DFT results

Q: What does HSE06 hybrid DFT give for AlB$_{4}$P$_{3}$Sb$_{2}$ in R3m, no. 160?
A: The calculated energy gap is 0.88 eV.